Simulation summary

* (100) Ruddlesden–Popper LiLaTiO4 surface, film 3.8 angstroms in thickness: PBEsol+U EA 2.01 eV
* (11-20) MgZnO2 surface (R-3m), film 4.5 angstroms in thickness: PBEsol EA 4.03 eV
* (11-20) InAlPAs surface (R3m), film 10.3 angstroms in thickness: PBE EA 4.24 eV
* (010) Sc2TiSiO7 surface (Cm), film 4.4 angstroms in thickness: PBE EA 2.15 eV
* δ-gallium selenide (P63mc), free-standing 2D crystal, N = 3 layers: LDA EA 4.26 eV [observed: GaSe (phase not stated): electron affinity = 3.35 eV]
* Zn4S3Se (Cm), (010) surface, 9.6 Å film: PBE0@PBE EA 2.84 eV
* W2Mo2S7Se (Pm), free-standing 2D crystal, N = 2 layers: LDA (remark: doubtful) EA 4.18 eV
* (11-20) Ga4AlP2As3 surface (R3m), film 7.8 angstroms in thickness: r²SCAN EA 4.09 eV
* α-quartz SiO2 (P3221), (0001) surface, 10.9 Å film: r²SCAN EA 4.24 eV [observed: SiO2 (amorphous): electron affinity = 0.9 eV (298 K)]
* (001) NaLuO2 surface (I41/amd), film 7.5 angstroms in thickness: PBE EA 1.49 eV
* (010) SiSn surface (Imm2), H-capped slab of thickness 8.4 Å: PBE+D3 EA 3.74 eV
* (111) fluorite-type barium chloride surface, film 12.8 angstroms in thickness: PBEsol EA 1.65 eV
* (11-20) ScAlN2 surface (P3m1), film 5.0 angstroms in thickness: HSE06 EA 2.17 eV
* (11-20) CdMnTe2 surface (P-3m1), film 4.2 angstroms in thickness: PBE EA 4.70 eV
* (11-20) MgZn2S3 surface (P3m1), film 7.7 angstroms in thickness: PBEsol EA 3.47 eV
* (0001) phenacite-type germanium nitride surface, film 4.6 angstroms in thickness: PBEsol EA 5.67 eV